Computed values

MACE-MPA-0+D3(BJ) (machine-learned potential) run on rhombohedral SiSbSe₃ (R3̄) finished: cell volume per atom = 25.9 Å³ per atom